Calculated properties

Within PBEsol+D3(BJ)+U, a sheet of In2BrI (remark: doubtful: the gap is so narrow that the bands may be crossed or inverted) is found to have a calculated band gap of 0.1 eV.
vanadium(II) selenide (VSe) (P63/mmc, hexagonal) ([1-100] axis strained by +2.4%, remaining dimensions unchanged) was studied in hybrid DFT (HSE06) (remark: not the ground state; doubtful), where its calculated band gap equals 1.2 eV.
Ta2SnS4Se2 (P3m1, trigonal) ((0001) biaxial strain, ε = -1.2%) was studied in OFR2, where its calculated band gap equals 0.0 eV.
Within HSE06+D3(BJ), orthorhombic acetic acid (C2H4O2) is found to have a calculated band gap of 7.2 eV.
Within hybrid DFT (HSE06), Zr2CuAl (P4/mmm, tetragonal) is found to have a calculated band gap of 0.0 eV.
Ba2Ru3O8 (C2/m, monoclinic) was studied in MS-B86bl, where its calculated band gap equals 0.0 eV.
Within TASK, Hg2Sn2STe3 (Pmmm) (on the lattice of Pb2Sn2STe3) is found to have a calculated band gap of 0.0 eV.
YSi2 (P6/mmm) (-2% uniaxial strain along [0001]) was studied in DFT (PBEsol), where its calculated band gap equals 0.0 eV. When unstrained YSi2 (phase not stated) is measured, the band gap is 0 eV (metallic, no gap).
YCu4Ga (Cmmm, orthorhombic) was studied in rMS-RPBEl, where its calculated band gap equals 0.0 eV.
Within DD-PBE0, CTe2 (Pbcn) (+1.2% biaxial strain in the (001) plane) is found to have a calculated band gap of 2.0 eV.
Cd3PbSeTe3 (P3m1) was studied in hybrid DFT (HSE06), where its calculated band gap equals 1.3 eV.
Hf2TiGeO8 (Cmmm, orthorhombic) was studied in hybrid DFT (HSE06), where its calculated band gap equals 3.4 eV.